calcite-type NaNO3, gap: own, wavelength: 211, period: 109, width: 33, height: 164 by r²SCAN with the gap of VASP's r²SCAN, with independent particles → refractive index n of the film at 211 nm 1.80, imaginary part of the film's refractive index at 211 nm 1.21